Q: What does r2SCAN+rVV10 give for a monolayer of Al2SSe2 adopting the α-In2Se3 structure, layer sequence Se–Al–Se–Al–S from top to bottom (homogeneous switching, fixed lattice constants, start: fourfold cation beneath, sixfold above, s = all-atom path length, polar state with fourfold cation beneath) (remark: not checked against measurements)?
A: The V(top vacuum) − V(bottom vacuum) at s = 2.44 Å is 0.24 V, the V(top vacuum) − V(bottom vacuum) at s = 2.75 Å is 0.71 V, the V(top vacuum) − V(bottom vacuum) at s = 3.07 Å is 1.13 V, the V(top vacuum) − V(bottom vacuum) at s = 3.49 Å is 1.55 V, the V(top vacuum) − V(bottom vacuum) at s = 3.95 Å is 1.91 V and the V(top vacuum) − V(bottom vacuum) at s = 4.3 Å is 2.05 V.